cobalt disilicide (CoSi2) (space group #225), CaF2 structure, [111] tensile test at a constant negative hydrostatic pressure of magnitude 2 GPa, other stresses relaxed, stress and strain zeroed at that pressure by DFT-r2SCAN (remark: the structure may change to another form before the highest stress; past the first instability in r2SCAN) → deformation enthalpy at 25% elongation 328.0 meV atom⁻¹, deformation enthalpy at 27.5% elongation 388.3 meV atom⁻¹, deformation enthalpy at 30% elongation 450.8 meV atom⁻¹, deformation enthalpy at 32.5% elongation 514.6 meV atom⁻¹, deformation enthalpy at 35% elongation 578.3 meV atom⁻¹, deformation enthalpy at 37.5% elongation 639.6 meV atom⁻¹
gas-phase dissociation TaCl3(OtBu)⁺ → TaCl2(OtBu)⁺ + Cl by ωB97M-V//ωB97X-D3(BJ) (remark: not checked against measurements) → E_diss at 0 K 4.72 eV